Crystal, Symmetry, Case, Method, Calculated band-gap energy [eV]
C₂H₁₂Tl₂N₂, P2₁/c, -, r²SCAN+D3(BJ), 3.96
HfSnW₂O₁₀, Cm, at the lattice parameters of HfVW₂O₁₀, r²SCAN, 0.76
Sc₈Cd₃Ag, C2/m, [010]–[100] shear strain: +1.12%, mBEEF, 0.00
Ag₃VSSe₃, R3m, -, TASK, 0.78